{"formula": "SiH2Cl2 on I-covered, Si-terminated TiSi2(111) (C54 phase, I coverage 5.9 nm⁻²)", "case": "slab cell with a surface area of 1.36 nm²", "xc": "rev-vdW-DF2", "remark": "the surface itself rearranges; the layer rearranges into a lower form than its reference", "Cl-Si bond length within the adsorbate [Å]": 2.06, "longest Si-H bond length within the adsorbate [Å]": 1.49}